Simulation summary

When the Mg-Zr-Ag compound Mg$_4$ZrAg (space group P4/mmm) is calculated with r²SCAN, the plasma frequency ω$_p$ is 4.54 eV, the √⟨v_F²⟩ is 6.01 ×10⁵ m/s, the ρ$_0$ × λ is 15.1 ×10⁻¹⁶ Ω m², the minimum plasma frequency is 2.80 eV, the maximum plasma frequency is 5.19 eV and the electrical resistivity times electron mean free path (ρ·λ) for transport along the best axis is 11.5 ×10⁻¹⁶ Ω m².
When the Hf-Zr-Zn compound HfZrZn$_6$ (space group P$\bar{6}$m2) is calculated with r²SCAN, the plasma frequency ω$_p$ is 4.34 eV, the √⟨v_F²⟩ is 4.99 ×10⁵ m/s, the ρ$_0$ × λ is 14.5 ×10⁻¹⁶ Ω m², the minimum plasma frequency is 4.17 eV, the maximum plasma frequency is 4.42 eV and the electrical resistivity times electron mean free path (ρ·λ) for transport along the best axis is 14.3 ×10⁻¹⁶ Ω m².